First-principles data

DFT (r2SCAN) gives PtSbAs (P213) a mass per unit volume of 10.61 g/cc, an energy relative to competing phases of 19 meV atom⁻¹ and a cohesive energy of 4.24 eV atom⁻¹.